compound & space group & method & E_hull [meV atom⁻¹] & atomization energy per atom [eV/atom] & mass density [g/cc] & experiment \\
\hline
CaC2 & R-3m & r2SCAN meta-GGA & 142 & 5.86 & 2.10 & CaC2 (I4/mmm): density 2.22 g/cm³ (specific gravity) \\